{"compound": "thortveitite (Sc2Si2O7)", "space_group": "C2/m", "system": "Re substituting for Sc, 1 in 8", "method": "DFT-LDA", "remark": "doubtful: it includes the strain energy of another functional's geometry", "substitution energy [eV]": 9.21}
{"compound": "tetragonal BaTiO3", "system": "Sc substituting for Ba, 1 of 8 replaced", "method": "GGA-PBEsol", "substitution energy [eV]": 0.64}
{"compound": "delta-WC", "system": "Au substituting for W, 1 of 18 replaced", "method": "vdW-DF-cx", "remark": "doubtful: it includes the strain energy of another functional's geometry", "substitution energy [eV]": 5.84}
{"compound": "Bi2Al4O9", "space_group": "Pbam", "system": "Cr substituting for Al (4-fold site), 1 of 8 replaced", "method": "HSE", "substitution energy [eV]": 3.51}
{"compound": "TiS", "space_group": "P6_3/mmc", "system": "Au substituting for Ti, 1 of 18 replaced", "method": "mBEEF", "remark": "doubtful: it includes the strain energy of another functional's geometry", "substitution energy [eV]": 3.93}
{"compound": "ScZrRuFe", "space_group": "F-43m", "system": "Hf substituting for Zr, 1 of 8 replaced", "method": "GGA-PBEsol", "substitution energy [eV]": -0.17}
{"compound": "ordered Sn0.125Ge0.25Si0.625", "space_group": "Amm2", "system": "Pb substituting for Sn, 1 of 4 replaced", "method": "HSE", "remark": "doubtful: it includes the strain energy of another functional's geometry", "substitution energy [eV]": 0.75}
{"compound": "Hf2ZrSe2Te4", "space_group": "P3m1", "system": "As substituting for Se (next to 3 Zr), 1 of 8 replaced", "method": "rVV10", "substitution energy [eV]": 1.42}
{"compound": "TiSnPt2Se8", "space_group": "P-1", "system": "Sb substituting for Se (site 4 of 4), 1 of 16 replaced", "method": "r²SCAN", "remark": "doubtful: it includes the strain energy of another functional's geometry", "substitution energy [eV]": 1.57}
{"compound": "Ti2CuSn", "space_group": "P4/mmm", "system": "Pt substituting for Cu, 1 in 8", "method": "r²SCAN", "substitution energy [eV]": -1.54}
{"compound": "RuCoAl2", "space_group": "P4mm", "system": "Fe substituting for Co (site 3 of 3), 1 of 12 replaced", "method": "r²SCAN", "substitution energy [eV]": 0.85}
{"compound": "chalcopyrite CdSiAs2", "space_group": "I-42d", "system": "Ag substituting for Si, 1 of 8 replaced", "method": "r²SCAN", "substitution energy [eV]": 2.44}
{"compound": "ordered Cd0.4Zn0.6S", "space_group": "C2", "system": "Hg substituting for Zn (site 2 of 2), 1 of 9 replaced", "method": "vdW-DF-cx", "remark": "doubtful: it includes the strain energy of another functional's geometry", "substitution energy [eV]": 1.10}
{"compound": "UNi2Ge2", "space_group": "I4/mmm", "system": "Y substituting for U, 1 of 6 replaced", "method": "GGA-PBEsol", "substitution energy [eV]": -1.77}
{"compound": "K4BeAs2", "space_group": "R-3m", "system": "Te substituting for As, 1 of 8 replaced", "method": "PET-OMAD-S (machine-learned potential)", "substitution energy [eV]": -0.68}
{"compound": "CaCu2Zn9", "space_group": "P6/mmm", "system": "In substituting for Zn (8-fold site), 1 in 27", "method": "GGA-PBEsol", "substitution energy [eV]": -0.13}
{"compound": "Ba4PtO6", "space_group": "R-3c", "system": "Nb substituting for Pt, 1 of 4 replaced", "method": "r²SCAN+rVV10", "substitution energy [eV]": -5.90}
{"compound": "Na3InCl6", "space_group": "R-3", "system": "Se substituting for Cl, 1 in 18", "method": "GGA-PBEsol", "substitution energy [eV]": 2.93}
{"compound": "In3Ga3PAs5", "space_group": "Cm", "system": "Si substituting for Ga (site 2 of 3), 1 of 9 replaced", "method": "DFT-LDA", "remark": "doubtful: it includes the strain energy of another functional's geometry", "substitution energy [eV]": 0.95}
{"compound": "ordered In0.75Ga0.25N", "space_group": "P3m1", "system": "C substituting for N (site 2 of 4), 1 of 16 replaced", "method": "r²SCAN", "substitution energy [eV]": 3.18}
{"compound": "Ca2LaAl9", "space_group": "R-3m", "system": "Sr substituting for Ca, 1 of 8 replaced", "method": "SevenNet-0 (machine-learned potential)", "substitution energy [eV]": 0.28}
{"compound": "Zr3Fe2Si3", "space_group": "Cmcm", "system": "Sn substituting for Si (next to 2 Fe and 7 Zr), 1 in 18", "method": "vdW-DF2", "remark": "doubtful: it includes the strain energy of another functional's geometry", "substitution energy [eV]": 1.32}
{"compound": "brownmillerite-type Ca2Al2O5", "system": "Ta substituting for Al (4-fold site), 1 of 8 replaced", "method": "DFT-LDA", "remark": "doubtful: it includes the strain energy of another functional's geometry", "substitution energy [eV]": 3.98}
{"compound": "NiAs-type ScTe", "space_group": "P63/mmc", "system": "Nb substituting for Sc, 1 in 24", "method": "PET-OMat-S (machine-learned potential)", "substitution energy [eV]": 2.48}
{"compound": "CuGa4Al", "space_group": "I4/mcm", "system": "In substituting for Al, 1 of 4 replaced", "method": "BEEF-vdW", "remark": "doubtful: it includes the strain energy of another functional's geometry", "substitution energy [eV]": 0.46}
{"compound": "Ba2SiSe4", "space_group": "P2_1/m", "system": "Sn substituting for Si, 1 of 4 replaced", "method": "PET-MAD-S 1.6 (machine-learned potential)", "substitution energy [eV]": 0.84}
{"compound": "Ba3Mg4La", "space_group": "P4/mmm", "system": "Zr substituting for La, 1 of 4 replaced", "method": "r²SCAN", "substitution energy [eV]": 0.91}
{"compound": "HfZr2TiSi8", "space_group": "Amm2", "system": "Ta substituting for Zr, 1 in 8", "method": "r²SCAN+SOC", "remark": "doubtful: it includes the strain energy of another functional's geometry", "substitution energy [eV]": 1.30}
{"compound": "In3Ga2AlAs6", "space_group": "Pmm2", "system": "Si substituting for Ga, 1 of 4 replaced", "method": "GGA-PBEsol", "remark": "doubtful", "substitution energy [eV]": 1.07}
{"compound": "fcc Rh", "system": "substitutional Ni, 1 of 27 replaced", "method": "HSE", "substitution energy [eV]": 0.67}
{"compound": "Sc5Ge3", "space_group": "P6_3/mcm", "system": "Ag substituting for Sc (15-fold site), 1 of 20 replaced", "method": "vdW-DF-C09", "remark": "doubtful: it includes the strain energy of another functional's geometry", "substitution energy [eV]": 1.85}
{"compound": "PtS", "space_group": "P4_2/m", "system": "I substituting for S, 1 of 16 replaced", "method": "HSE", "substitution energy [eV]": 2.64}